Computed values

compound & symmetry & case & theory & superconducting critical temperature T$_{c}$ at a hole concentration of 0.1 per atom in r2SCAN [K] & superconducting critical temperature T$_{c}$ at a hole doping of 0.1 per atom (anisotropic theory, r2SCAN) [K] & r2SCAN electron-phonon coupling constant λ at a doping of 0.1 holes per atom & ω$_{log}$ (r2SCAN, 0.1 holes/atom) [meV] \\
\hline
ZnSiP$_{2}$ (zinc silicon phosphide) & P-4m2, tetragonal & carriers: holes, per-atom: 0.1 & r2SCAN & 0.0 & 0.1 & 0.31 & 17.3 \\